First-principles data

At the HSE06@PBE level, Ge1 N8 Si3 Sn2 (Pm) (+1.2% uniaxial strain along [001]) shows a computed minimum direct band gap of 3.204 eV.
According to r²SCAN, Al1 Au1 La1 (P6_3/mmc) has an average volume per atom of 24.4 Å³ per atom.
According to PBE+D3(BJ), As5 In6 Sb1 (P3m1) (-2% uniaxial strain along [0001]) has a strain-induced change in total energy of 2.950 meV/atom and a tension-positive uniaxial stress of -1.599 GPa.
According to DFT-LDA, an atomically thin sheet of Cd1 I2 (-2% biaxial strain in its plane) has an electron band mass of 0.41 m0.
At the rev-vdW-DF2 level, Mo3 Te8 W1 (Pmm2) (+1% biaxial strain in the (010) plane) shows a computed minimum direct band gap of 0.888 eV.
According to HSEsol, HfSnPtSe6 (P3m1) (remark: doubtful: the step to a band edge, which was taken from another method's bands, may not hold here) has a computed minimum direct band gap of 1.385 eV.
According to GGA-PBEsol, N5 Ru8 (P4/mmm) (on the lattice of Ta8N5) has a density of states within about 0.4 eV of the Fermi energy of 1.389 states/eV per atom, a spin polarisation of the electronic states near the Fermi level of -1.40 % and a maximum local spin moment of 0.437 μB.
At the GGA-PBE level, high-temperature clinoenstatite (MgSiO3) (+1% biaxial strain in the (010) plane, other dimensions held) shows a ⟨dNN⟩ of 1.720 Å, a minimum first-shell distance around O of 1.609 Å and a longest O bond length in the first coordination shell of 1.695 Å.
According to LDA (VWN), an atomically thin sheet of Re1 S4 V1 (-1% biaxial strain in its plane) has a mh* (harmonic average over directions) of 2.570 m0.
According to PET-MAD-S 1.6 (machine-learned potential), Ge1 Ni4 Si3 (Pm) (+3% uniaxial strain along [100]) has an average volume per atom of 12.3 Å³ per atom.
According to DFT-LDA, As2 Ni1 (C2/c) (remark: doubtful: the gap is so narrow that the bands may be inverted) has a mh* (harmonic average over directions) of 0.476 m0.
According to GGA-PBEsol, O3 Rb2 Te1 (C2/m) (+2% biaxial strain in the (010) plane) has a strain-induced change in total energy of 1.665 meV/atom and an avg. in-plane stress (+ = tension) of 0.671 GPa.
At the r²SCAN level, O3 Sc1 Y1 (R3c) (-0.75% uniaxial strain along [0001]) shows a strain-induced change in total energy of 0.427 meV/atom and a tension-positive uniaxial stress of -1.140 GPa.
At the PBE0@PBE level, WMoSSe3 (P3m1) shows a computed VBM–CBM gap of 1.56 eV.
At the vdW-DF-cx level, Al3 Ir1 (R-3m) shows a density of states within about 0.2 eV of the Fermi energy of 0.402 states/eV per atom.
According to PET-OMAD-S (machine-learned potential), PbZn2PBi (P4mm) (remark: without LO-TO splitting) has a highest optical phonon frequency at Γ of 232 cm^-1.
At the r²SCAN level, La2 O8 Sb1 Ta1 (Cm) (+2% biaxial strain in the (010) plane, other dimensions held) (remark: doubtful: it includes the strain energy of another functional's geometry) shows a strain-induced change in total energy of 4.758 meV/atom.
According to HSE06@PBE, AlB2As3 (Cmcm) has a computed VBM–CBM gap of 0.75 eV.
At the r²SCAN level, CoPt2NiAl4 (Pm) shows a density ρ of 9.691 g/cc, a ⟨dNN⟩ of 2.446 Å, a cell parameter a of 5.151 Å, a cell length b of 3.931 Å, a c of 5.508 Å and a conventional unit-cell parameter β of 108.9 degrees.
At the r2SCAN+rVV10 level, Ga4 N3 P1 (P3m1) (remark: doubtful: the cell may not be fully relaxed) shows an average volume per atom of 18.8 Å³ per atom.
At the AM05 level, N4 Nb2 Ti1 Zr1 (C2/m) (+2% uniaxial strain along [100], other dimensions held) shows a density of states within about 0.2 eV of the Fermi energy of 0.360 states/eV per atom.
At the GGA-PBEsol level, Hf3WO8 (Pmmm) (+3% biaxial strain in the (001) plane, other dimensions held) shows a ⟨dNN⟩ of 2.183 Å, a minimum first-shell distance around O of 2.170 Å and a longest O bond length in the first coordination shell of 2.685 Å.
At the GGA-PBE level, Al2 Cu1 O2 S2 (Imma) shows a density of states within about 0.4 eV of the Fermi energy of 0.267 states/eV per atom.
At the GGA-PBEsol level, PbCdSeTe (Amm2) (at 4 GPa) shows a density of states within about 0.2 eV of the Fermi energy of 0.131 states/eV per atom.
According to r²SCAN, C1 Ge4 Pb1 Si4 (Imm2) (+3% biaxial strain in the (001) plane) has an average volume per atom of 21.3 Å³ per atom.
According to GGA-PBE, Ba2ZrTiO6 (Amm2) (-0.5% uniaxial strain along [100]) has an average volume per atom of 14.5 Å³ per atom.
At the DFT-LDA level, Ce2 S5 Sn1 (Pbam) (+1% biaxial strain in the (100) plane) (remark: doubtful) shows a density of states within about 0.4 eV of the Fermi energy of 1.204 states/eV per atom and a spin polarisation of the electronic states near the Fermi level of 63.51 %.
At the GGA-PBEsol level, O4 Ta1 Ti1 (P-4m2) (at 12 GPa) shows an average volume per atom of 9.5 Å³ per atom.
According to GGA-PBE, Bi1 Ga2 O6 Sc1 (R3) has an average volume per atom of 11.8 Å³ per atom.
According to GGA-PBEsol, Ag1 Nb1 (Cmmm) has a density of states within about 0.2 eV of the Fermi energy of 0.770 states/eV per atom and a mean Fermi speed of 5.279 10⁵ m/s.
At the GGA-PBEsol level, Hf3TiAl2C2 (P-3m1) (P-3m1 order with 0% unlike pairs) shows a density of states within about 0.4 eV of the Fermi energy of 0.353 states/eV per atom and an energy per atom referenced to the P3m1 atomic arrangement of 1.316 meV/atom.
At the GGA-PBEsol level, Mn1 Pb2 S3 (C2/m) (+1.6% biaxial strain in the (100) plane, other dimensions held) shows a magnetic moment per atom of 0.00 μB/atom.